Calculated properties

crystal, symmetry, case, theory, remark, result
Cu2UO10P2, C2/m, "(20-1)-oriented surface, O termination above P, 2 O and O", r2SCAN, -, local magnetic moment of the topmost Cu atoms 0.68 Bohr magnetons
C6H8KN5O2, C2/c, "(10-1)-oriented surface, a half layer of K termination above 2 H", r²SCAN+rVV10, -, Δz of surface K (positive away from the slab center) -0.01 Å
VTa2Ba3O9, P-3m1, "(01-12)-oriented surface, a half layer of O termination above BaTaO", r²SCAN+U, -, local magnetic moment of the topmost V atoms 2.09 Bohr magnetons
TiLiF5, C2/c, "point defect Ta_Ti, in the growth regime where the defect forms most readily", r²SCAN with HSE06 band edges, further charges may be stable, defect formation energy E^f for a mid-gap Fermi level -1.02 eV